| Formula | Space group | Case | Method | Calculated band gap [eV] |
|---|---|---|---|---|
| ordered Hf0.25Ti0.75Si | Pmmm | uniaxial strain ∥ [001]: -2.25% | DFT-r2SCAN | 0.00 |
| Co4NiSi10 | R-3m | applied [1-100]–[0001] shear of +3% | DFT (LDA) | 0.00 |